Simulation summary

orthorhombic VTi$_{2}$HfO$_{8}$ [No. 65], neutral titanium vacancy ($\mathrm{Vac_{Ti}}$), 24-atom cell / DFT-r2SCAN (remark: doubtful) / degree of spin polarisation around E$_{F}$ -30.58 %
rhombohedral InKS$_{2}$ [No. 166], (11$\bar{2}$0) facet, 7.9 Å film / DFT-r2SCAN / mean distance to the closest neighbouring atom 2.679 Å / z$_{max}$ − z$_{min}$ of the slab's atomic positions 7.201 Å / shortest nearest-neighbor distance 2.488 Å
monoclinic SnGeTe$_{2}$ [No. 8], (010) facet, 8.5 Å film / HSE06@PBE / ionisation energy 4.58 eV
trigonal ZnMgSe$_{2}$ [No. 156], (11$\bar{2}$0) facet, 6.1 Å film / HSE06@PBE / E$_{vac}$ − E$_{CBM}$ 3.15 eV